First-principles data

r2SCAN predicts that tetragonal AuMo$_2$Ta$_3$ in P4/mmm has a formation energy of -0.13 eV per atom.
r2SCAN+U predicts that monoclinic CMnNa$_2$O$_7$P in P2$_1$/m has a formation energy of -2.18 eV per atom.
r2SCAN+rVV10 predicts that trigonal Cl$_9$Cs$_2$RbSb$_2$ in P-3m1 has a formation energy of -1.69 eV per atom.
r2SCAN predicts that monoclinic In$_2$Li$_3$O$_6$Tl in C2/m has a formation energy of -1.70 eV per atom.
r2SCAN gives Mo6AlGe in Pm-3 a formation energy of -0.22 eV per atom.
r2SCAN+rVV10 predicts that hexagonal AlSe (aluminum monoselenide) in P6$_3$mc has a formation energy of -0.82 eV per atom.
r2SCAN gives Sr2Pd4P3 in I-4m2 a formation energy of -0.97 eV per atom.
r2SCAN predicts that cubic CaPd$_3$S$_4$ in Pm-3n has a formation energy of -0.93 eV per atom.